We ran r2SCAN + T-matrix and Boltzmann transport on interstitial Si in α-Ga2O3 in R-3c (charge +4, no free-carrier scattering, 1e20 defects/cm³, averaged over directions) (remark: this method missed its lab check on dopants that give free carriers; the defect's scattering is probably a little low) and found that its drop in κ_lat at T = 300 K is 28 % and its thermal resistivity increment ΔW (300 K) is 24 m K/kW.
We ran HSE06 (partly with r2SCAN force constants) + T-matrix and Boltzmann transport on Li on Ga's site in wurtzite GaN in P63mc (neutral, 2 unpaired electrons, 1e20 defects/cm³, averaged over directions) (remark: the same calculation in r2SCAN missed its lab check; leaves out scattering by the defect's spin or reorientation; the change in the bonds probably reaches beyond the atoms calculated; from a small supercell, whose images affect the defect strongly; rough, as its distortion may be an artifact of one k-point) and found that its drop in κ_lat at T = 300 K is 62 % and its thermal resistivity increment ΔW (300 K) is 6.9 m K/kW.
We ran r2SCAN + T-matrix and Boltzmann transport on a Cr-on-C substitution (Cr(C)) in zinc blende SiC (1 × 10²⁰ defects per cm³ in the +2 charge state, 2 unpaired spins each, chromium displaced to an interstitial-like position next to its vacated site, excluding scattering by free carriers) (remark: this method missed its lab check on dopants that give free carriers; the defect's scattering is probably a little low; leaves out scattering by the defect's spin or reorientation; may not be converged in the phonon mesh; rough, as a distortion around the defect is nearly unstable; the force constants are rough) and found that its drop in κ_lat at T = 300 K is 72 % and its thermal resistivity increment ΔW (300 K) is 5.1 m K/kW.
When C on Te's site in ZnTe in F-43m (charge -2, no free-carrier scattering, 1e20 defects/cm³) is calculated with PBEsol (partly with r2SCAN force constants) + T-matrix and Boltzmann transport (remark: the same calculation in r2SCAN missed its lab check on dopants that give free carriers; the defect's scattering is probably a little low), the drop in κ_lat at T = 300 K is 36 % and the thermal resistivity increment ΔW (300 K) is 27 m K/kW.
We ran HSE06 (partly with r2SCAN force constants) + T-matrix and Boltzmann transport on Ti at an interstitial site (Ti(i)) in cubic BAs (charge state +1, 3 unpaired electrons, free-carrier scattering neglected, defect concentration 1 × 10²⁰ cm⁻³) (remark: the same calculation in r2SCAN missed its lab check on dopants that give free carriers; leaves out scattering by the defect's spin or reorientation) and found that its drop in κ_lat at T = 300 K is 91 % and its thermal resistivity increment ΔW (300 K) is 6.6 m K/kW.
When a C-on-O substitution (C(O)) in tetragonal GeO2 (charge state -1, 1 unpaired electron, free-carrier scattering neglected, defect concentration 1×10²⁰ cm⁻³, directionally averaged) is calculated with r2SCAN + T-matrix and Boltzmann transport (remark: this method missed its lab check on dopants that give free carriers; the defect's scattering is probably a little low; leaves out scattering by the defect's spin or reorientation), the drop in κ_lat at T = 300 K is 8.6 % and the thermal resistivity increment ΔW (300 K) is 1.8 m K/kW.
We ran PBEsol (partly with r2SCAN force constants) + T-matrix and Boltzmann transport on a Cr-on-In substitution (Cr(In)) in InAs (indium arsenide) (charge state +1, 2 unpaired electrons, free-carrier scattering neglected, defect concentration 1 × 10²⁰ cm⁻³) (remark: the same calculation in r2SCAN missed its lab check on dopants that give free carriers; the defect's scattering is probably a little low; leaves out scattering by the defect's spin or reorientation; the host's gap nearly or wholly closes in this functional; sensitive to a small gap between the defect's levels) and found that its drop in κ_lat at T = 300 K is 33 % and its thermal resistivity increment ΔW (300 K) is 23 m K/kW.
We ran HSE06 (partly with r2SCAN force constants) + T-matrix and Boltzmann transport on H on N's site in beta-Si3N4 in P63/m (2c (on the threefold axis) N site, charge -2, H relaxed off the site, like an interstitial beside a vacancy, no free-carrier scattering, 1e20 defects/cm³, averaged over directions) (remark: the same calculation in r2SCAN missed its lab check on dopants that give free carriers; the defect's scattering is probably a little low; this method makes the pure crystal's conductivity far too high; a defect's relative effect may be much too large; rough, as an atom is too loosely held to be harmonic) and found that its drop in κ_lat at T = 300 K is 54 %.
When a Pt-on-Al substitution (Pt(Al)) in alpha-Al2O3 in R-3c, #167 (charge state -3, off-center Pt, free-carrier scattering neglected, defect concentration 1×10²⁰ cm⁻³, directionally averaged) is calculated with HSE06 (partly with r2SCAN force constants) + T-matrix and Boltzmann transport (remark: the same calculation in r2SCAN missed its lab check on dopants that give free carriers; the defect's scattering is probably a little low; may not be converged in the phonon mesh), the drop in κ_lat at T = 300 K is 48 % and the thermal resistivity increment ΔW (300 K) is 25 m K/kW.
We ran HSE06 (partly with r2SCAN force constants) + T-matrix and Boltzmann transport on Ti on In's site in wurtzite InN in P63mc (charge +1, no free-carrier scattering, 1e20 defects/cm³, averaged over directions) (remark: the same calculation in r2SCAN missed its lab check on dopants that give free carriers; the defect's scattering is probably a little low; from a small supercell, whose images affect the defect strongly) and found that its drop in κ_lat at T = 300 K is 43 % and its thermal resistivity increment ΔW (300 K) is 5.8 m K/kW.
We ran HSE06 (partly with r2SCAN force constants) + T-matrix and Boltzmann transport on a C-on-O substitution (C(O)) in ZnO (zinc oxide) (charge state +3, 1 unpaired electron, off-center C, resembling a vacancy-interstitial pair, phonon-carrier scattering neglected, defect concentration 1×10²⁰ cm⁻³, directionally averaged) (remark: the same calculation in r2SCAN missed its lab check on dopants that give free carriers; the defect's scattering is probably a little low; leaves out scattering by the defect's spin or reorientation; rough, as an atom is too loosely held to be harmonic) and found that its drop in κ_lat at T = 300 K is 74 % and its thermal resistivity increment ΔW (300 K) is 53 m K/kW.